Calculated properties

[r²SCAN on HSE06 geometries] diamond cubic silicon, gold–chromium complex (Au_Si–Cr_i), charge -1, spin 2, about Cs symmetry, nucleus: Si with 4 Si at 2.31 to 2.36 Å, 4.8 Å from the atom with the most spin, mean of 2 alike (remark: sensitive to the k-mesh): Voronoi spin population of the atom = 0.016 electrons
[rev-vdW-DF2] the reaction CH2C(C)CH* → CH2CC* + CH* on Al/Cu-terminated θ-CuAl2(101) (remark: not checked against measurements): reaction energy with each species adsorbed separately = 0.72 eV
[HISS] zinc-blende GaAs in F-43m, Rh on Ga's site, net spin 0 μB at charge +2 and 1 μB at charge +1 (remark: one charge would lose its carrier to a band): ΔQ (+2/+1) = 2.66 amu^½ Å, maximum ionic displacement between the +2 and +1 charge states = 0.13 angstrom
[CCSD(T)//ωB97X-D3(BJ)] gas-phase dissociative electron attachment e⁻ + Si(SiMe3)F3 → SiF3 + SiMe3⁻ (remark: not checked against measurements): 0 K thermochemical threshold energy = 2.85 eV